First-principles data

amorphous oxide of In and Ga in the atomic ratio 1:1, O atom (neighbours Ga at 1.82 Å (which has 4 O), Ga at 2.01 Å (5 O), In at 2.16 Å (6 O), In at 2.20 Å (7 O)), defect-free, quenched sample 8, 1 eV broadening, energy scale calibrated to ZnO's measured peak / LAK with a full core hole on r²SCAN geometries (remark: not checked against measurements; a learned potential made the glass) / peak cross-section of the O K-edge absorption (1st of 2 peaks): 1.43 Mb / peak cross-section of the O K-edge absorption (2nd of 2 peaks): 0.73 Mb
H-terminated InN(0001) apart from the reaction site, reaction H2O(g) + CH3* → OH* + CH4(g) (exchange with a surface group; the molecule's H atom bonds to the surface group's C atom, and the rest of the molecule stays on the surface) at a surface In atom, H on three top atoms in four, a neighbouring In bears H, 1.30 nm² cell / transition-state theory on ωB97M-V//r²SCAN+rVV10 (remark: not checked against measurements) / log10 of the rate of crossing the barrier in s⁻¹ (from the gas at 1 Torr, per free site, 400 °C): 3.9 / log10 of the rate of crossing the barrier in s⁻¹ (from the gas at 1 Torr, per free site, 550 °C): 3.6 / log10 of the rate of crossing the barrier in s⁻¹ (from the gas at 1 Torr, per free site, 700 °C): 3.4 / log10 of the rate constant of crossing the barrier in s⁻¹ (from the adsorbed state, 400 °C): 6.4 / log10 of the rate constant of crossing the barrier in s⁻¹ (from the adsorbed state, 550 °C): 7.5 / log10 of the rate constant of crossing the barrier in s⁻¹ (from the adsorbed state, 700 °C): 8.2
amorphous phase of In-Ga-Zn-O with 1:4:1 cation stoichiometry, Ga atom (bonded to 5 O at 1.88 to 2.15 Å), defect-free, quenched sample 7 / HSE06 on r²SCAN geometries (remark: such values missed their lab check; a learned potential made the glass; the sign means little, as η is near 1) / quadrupole coupling C_Q of ⁷¹Ga: -19.7 MHz
interstitial N near the interface of SiO2 on Si3N4, 1.1 Å into the amorphous SiO2 from interface 2, bonded to 1 N + 1 Si at charge +1, bonded to 3 Si at charge -3 / HSE (remark: one site in one model; a metastable level; this method missed its lab check) / transition level above valence band of amorphous Si3N4 (0/-1): 0.52 eV / transition level below conduction band of amorphous Si3N4 (0/-1): 3.93 eV / transition level above valence band of amorphous SiO2 (0/-1): 2.85 eV / transition level below conduction band of amorphous SiO2 (0/-1): 4.62 eV
rutile tin dioxide (P42/mnm), Zn(Sn)-Ga(Sn), charge -2, spin 1/2, about Cs symmetry, nucleus: Sn with 6 O at 2.06 to 2.07 Å, 4.82 Å from the atom with the most spin, mean of 2 alike / DD-PBE0 on HSE06 geometries / net spin on the atom (in its Voronoi cell): 0.000 electrons
monoclinic hafnium oxide, H(i)-Si(Hf), net spin 1 μB at charge 0 and 0 μB at charge -1 / HISS (remark: one charge is never the lowest (negative U)) / mass-weighted displacement ΔQ between the charge states (0/-1): 2.74 amu^½ Å / largest displacement of an atom between the charge states (0/-1): 1.02 Å
gaseous Ta(OMe)4, name: tetramethoxotantalum / binary-encounter-Bethe (BEB) theory on G0W0 levels//ωB97X-D3(BJ) (remark: not checked against measurements) / peak total electron-impact ionization cross section: 25.2 Å² / electron energy at the peak of the ionization cross section: 80 eV
a-InGaZnO4 at a low density of 5.24 g/cm³, Ga atom (with a share of the trapped electrons; neighbours O at 1.86, 1.89 and 1.95 Å; nearest metal Ga at 2.58 Å; 1.44 Å from the defect) at an O vacancy with one H 2.1 Å away (charge -1; as H on metal; the missing O was bonded to 2 Ga and 1 Zn; the metals nearest to the vacant site are Ga at 1.4 Å, Ga at 1.4 Å, Zn at 1.9 Å, Ga at 3.8 Å and In at 3.8 Å) / LAK on r²SCAN geometries (remark: such values missed their lab check; a learned potential made the glass; metals trap two of the electrons, and in HSE06 such forms are almost never as stable as charge +1) / quadrupole coupling C_Q of ⁷¹Ga: -17.3 MHz / field-gradient asymmetry η: 0.59
niobium disilicide (P6222), Na(i) / r²SCAN (remark: not checked against measurements; it pushes an atom of Si off its site) / solution energy (against bulk Na): 5.97 eV
Si-for-Mo substitution at the (114)[1-10] symmetric tilt grain boundary in MoSi2 with the C11b structure, one antisite atom per 0.81 nm² / r²SCAN (remark: not checked against measurements) / segregation energy from a substitutional site in bulk MoSi2 (negative if bound) (most stable site): -2.36 eV
fluorinated bixbyite In2O3(111), with 10.1 F per nm², etch step *InF3 + HF(g) → *InF3-F + H (on 1 O) (HF splitting its H-F bond), at a site with one In that starts bonded to O at 2.09, O at 2.17, O at 2.29, F at 2.11, F at 2.16 and F at 2.24 Å, 1.78 nm² cell / RPBE//r²SCAN+rVV10 (remark: not checked against measurements; the surface has many forms, and lower ones may exist) / adsorption energy before reaction (negative if bound): -0.38 eV
Ge(100)-(2×1), with one OH and one H on each dimer, and every OH on the same side of the row, etch step (*Ge)2(*GeH)Ge(OH) + HF(g) → (*Ge)2(*GeH)GeF + H2O(g) (HF replacing OH), at the Ge that starts bonded to O at 1.80, Ge at 2.44, Ge at 2.45 and Ge at 2.52 Å, whose 1.80 Å bond breaks, 1.28 nm² cell / RPBE//r²SCAN+rVV10 (remark: r2SCAN+rVV10 missed its lab check on barriers) / activation barrier (from the adsorbed state): 0.68 eV / transition-state energy (relative to the separated reactants): 0.17 eV / reverse barrier (from the adsorbed products): 0.64 eV / overall barrier (largest rise from any state to a later one, desorption included): 0.68 eV
Mg_Ga point defect close to the interface of amorphous Al2O3 on amorphous InGaZnO4, 0.2 Å into the amorphous InGaZnO4 from interface 2, at a site bonded to 5 O / HISS (remark: one site in one model; involves a charge at which the stack's own anions bond to each other; the same calculation in HSE06 missed its lab check) / effective correlation energy U (charge 0): -0.41 eV
β-gallium oxide (C2/m), H(i)-Ca(Ga), charge 0, on the Ga site with 6 O at 1.94 to 2.07 Å, atom: O with 1 H at 1.01 Å, 2 Ga at 1.90 to 2.07 Å and 1 Ca at 2.32 Å, 1.0 Å from the defect / PBEsol ΔSCF on r²SCAN geometries (remark: such values missed their lab check) / core-level O 1s binding-energy shift (relative to the same site in the perfect crystal): 1.48 eV / core-level O 1s binding-energy shift (relative to the mean over O's sites in the perfect crystal): 1.26 eV
HZO (Pc), H(i)-Ti(Hf), polar orthorhombic phase, Hf and Zr in alternate (001) planes, charge -3, spin 1, about C1 symmetry, nucleus: O with 1 Hf at 2.00 Å, 1 Zr at 2.08 Å and 1 Ti at 2.22 Å, 2.22 Å from the atom with the most spin / HSE / principal ¹⁷O hyperfine value (smallest in size): 0.23 MHz / principal ¹⁷O hyperfine value (middle in size): 1.68 MHz / principal ¹⁷O hyperfine value (largest in size): 2.64 MHz / core-polarization part of the isotropic ¹⁷O hyperfine coupling: 0.24 MHz
tungsten trioxide (P21/c), Bi(W) / DD-RSH-CAM (remark: a further charge may be stable; this method missed its lab check) / highest stable charge: 3 e / lowest stable charge: -3 e
amorphous phase of In-Ga-Zn-O with 2:1:3 cation stoichiometry, O atom (neighbours Ga at 1.91 Å (which has 4 O), Zn at 2.02 Å (4 O), Zn at 2.07 Å (4 O), In at 2.21 Å (6 O)), defect-free, quenched sample 3, 1 eV broadening, energy scale calibrated to ZnO's measured peak / LAK with a full core hole on r²SCAN geometries (remark: such values missed their lab check; a learned potential made the glass) / onset of the O K-edge absorption (where the cross-section reaches 0.25 Mb): 532.29 eV / centroid of the O K-edge absorption (over 528 to 548 eV): 538.29 eV / peak energy of the O K-edge absorption (1st of 2 peaks): 534.3 eV / peak energy of the O K-edge absorption (2nd of 2 peaks): 536.9 eV
Ru(0001) surface with a monolayer of hydrogen adsorbed at fcc hollow sites, intact adsorbed CH3, coverage 0.99 per nm² / r²SCAN on r²SCAN+rVV10 geometries (remark: at best metastable, as a reacted form is lower) / work function with the adsorbate: 4.88 eV
ditantalum nitride (P-3m1), free-standing 1.87 nm thick (01-11) film, 24 atomic layers, both faces Ta-terminated and cut 0.18 Å above the next N layer / PBEsol on rescaled r²SCAN geometries / density of states at the Fermi level: 0.594 states/(eV atom)
the reaction Hf(N(CH3)2)3(NH3)* → Hf(N(CH3)2)3(NH2)* + H* on Hf/N-terminated HfN(100) / rev-vdW-DF2 (remark: this method missed its lab check; the barrier may be too low, as DFT didn't follow the whole path) / activation barrier from the adsorbed reactant: 0.31 eV
CuAu-I ordered InGaAs2 (P-4m2), Be on Ga's site next to a vacancy of As, an ordered alloy, in its lowest form at each charge / HSE (remark: not checked against measurements) / relaxation volume (charge +2, Fermi level at the valence band top): 12.8 Å³ / relaxation volume (charge +2, Fermi level at the conduction band bottom): 46.1 Å³ / slope of the formation energy with tensile biaxial strain in the (001) plane (charge +2, Fermi level at the valence band top): -125 meV/% / slope of the formation energy with tensile strain under uniaxial stress along [100] of the tetragonal cell (charge +2, Fermi level at the valence band top, minimum over orientations): -101 meV/% / slope of the formation energy with tensile strain under uniaxial stress along [100] of the tetragonal cell (charge +2, Fermi level at the valence band top, maximum over orientations): -21 meV/%
Si(100)-(2×1)-H with singly H-terminated dimer atoms, reaction Si-H* + VOCl3 → Si-VOCl2* + HCl (ligand exchange on a hydrogen-ended surface), 1.18 nm² cell / HSE06-D3(BJ)//r²SCAN+rVV10 (remark: not checked against measurements) / adsorption energy before reaction (negative if bound): -0.53 eV / reaction energy (from the separated reactants to the separated products): 0.28 eV / reaction energy (from the separated reactants to the adsorbed products, before desorption): 0.52 eV
indium arsenide (F-43m), in compression along [111], other stresses relaxed / r²SCAN / transverse strain (along [1-10], at 12% compressive strain): 3.3 % / transverse strain (along [1-10], at 14% compressive strain): 4.0 % / transverse strain (along [1-10], at 16% compressive strain): 4.7 % / transverse strain (along [1-10], at 18% compressive strain): 5.4 %
amorphous oxide of Ga and Zn in the atomic ratio 1:1, Zn atom (bonded to 4 O; 2.94 Å from the defect) at interstitial H (charge +1; as a hydroxyl; nearest metals Ga at 2.4 Å, Ga at 2.5 Å, Ga at 2.6 Å, Zn at 2.9 Å and Zn at 3.1 Å) / HSE06 on r²SCAN geometries (remark: such values missed their lab check; a learned potential made the glass; includes a lasting rearrangement of the glass) / quadrupole coupling C_Q of ⁶⁷Zn: 13.8 MHz
corundum (alumina), Hf(Al)-C(Al), charge +1, spin 1/2, about C3 symmetry, nucleus: O with 2 Al at 1.77 to 1.80 Å and 1 Hf at 1.99 Å, 2.65 Å from the atom with the most spin, mean of 3 alike / r²SCAN on HSE06 geometries (remark: this charge is never the stable one; in a test radical the isotropic part was over 25% off the all-electron value) / isotropic ¹⁷O hyperfine coupling a: -8.01 MHz / axial ¹⁷O hyperfine coupling b (A∥ = a + 2b): -3.30 MHz
Ir in place of one Al atom 4.7 Å below the Al-terminated θ-CuAl2(001) surface / r²SCAN+rVV10 on rescaled rev-vdW-DF2 geometries (remark: the same calculation in rev-vdW-DF2 missed its lab check on pure metals) / substitution energy (Ir taken from solid Ir, Al returned to solid Al): -0.74 eV
hexagonal La2O3 (P-3m1), Cr on La's site, net spin 2 μB at charge +1 and 3 μB at charge 0 / r²SCAN (remark: from an extrapolated curve; such barriers missed their lab check, and real ones can be far lower) / classical capture barrier from the configuration-coordinate curves (electron capture at charge +1): 0.04 eV
clean (101) surface of anatase TiO2, band of the Mo-O stretch of O bonded to Mo and Ti (one mode per cell) at the reacting site before the step MoO2Cl* → MoO2* + Cl* (earlier: MoO2Cl2 dissociates at its bond to Cl), 1.2 nm² cell / GGA-PBEsol (remark: not checked against measurements; rough, from few k-points) / infrared intensity (per cell, summed over both in-plane directions): 300 km/mol
adsorbate-free Ag(111), Zn atom (in C2H5Zn; bonded to C, and to 3 Ag of the surface) of the adsorbed product of the step ZnEt2 → ZnEt* + Et*, coverage 0.87 per nm² / r²SCAN on r²SCAN+rVV10 geometries (remark: the product may have lower forms) / Bader charge of Zn (ground state): 0.54 e / Bader charge of Zn (with the core hole, counting its charge): 0.81 e / adsorbate's gain of Bader electrons with the core hole (which overstates the charge transfer): 0.81
normal Si-Si bond with an extra F atom near the interface of SiO2 on the (001) face of relaxed Si0.25Ge0.75, 0.7 Å into the Si0.25Ge0.75 from interface 2 / HSE (remark: one site in one model; the passivant doesn't stay bonded at the defect; the defect moves or rebonds away from this site; not checked against measurements) / binding energy (positive if bound) relative to a free F atom (Fermi level at mid-gap of Si0.25Ge0.75): 4.04 eV / binding energy (positive if bound) relative to a free F atom (Fermi level at the CBM of Si0.25Ge0.75): 4.45 eV
initial complex of Al(CH3)2Cl with SiH(CH3)3 on the gas-phase ligand-exchange pathway to AlH(CH3)2 + SiCl(CH3)3, singlet / PBE0-D3(BJ)//ωB97X-D3(BJ) (remark: not checked against measurements) / enthalpy at 298 K relative to the separated reactants: -42.8 kJ/mol
5-atom Co cluster on bare CoSi2(111), ending in a Si-Co-Si trilayer, lowest flat-lying form / r²SCAN+rVV10 (remark: the flat form isn't level) / shortest Co-Co distance within the cluster: 2.35 Å / shortest distance to a surface Si atom: 2.25 Å / net Bader charge on the cluster: -0.22 e / net Hirshfeld spin moment on the cluster: 8.1 μB / adhesion energy against the free cluster frozen in this shape (positive if bound): 16.67 eV